First-principles data

## Mg6MnGa2, (10-10) slab, about 14 Å thick (on the ordered crystal's own axes)
HSE12s results
remark: not the ground state
computed VBM–CBM gap: 0.00 eV

## trigonal SnGeSi4 (space group P3m1, No. 156)
BEEF-vdW results
average DOS within approximately ±0.4 eV of the Fermi level: 0.076 states/eV per atom

## trigonal Sc3Ir2NiSn3 (space group P31m, No. 157), neutral Sn vacancy, 27-atom cell, from the pure elements
HSE results
remark: doubtful: it includes the strain energy of another functional's geometry
formation energy E_f: 3.12 eV

## monoclinic Cd4HgO5 (space group C2/m, No. 12)
GGA-PBEsol results
average DOS within approximately ±0.4 eV of the Fermi level: 0.333 states/eV per atom

## monoclinic AuCoS2 (space group P2/c, No. 13), Pb atom occupying an Au lattice site, 1 in 8
r²SCAN+SOC results
remark: doubtful: it includes the strain energy of another functional's geometry
substitutional energy: 0.33 eV

## LiInSe2 (space group R-3m), (11-20) surface, 11.7 Å film
GGA-PBEsol results
ionization potential (IP): 5.36 eV

## monoclinic PoHgSe2 (space group C2/m, No. 12), 2D form, 3 layers
HSE06+D3 results
cleavage energy: 0.39 J m⁻²

## AlBNP (space group R3m), neutral B vacancy, 64-atom cell, from the pure elements
MACE-MPA-0+D3(BJ) (machine-learned potential) results
formation energy E_f: 1.82 eV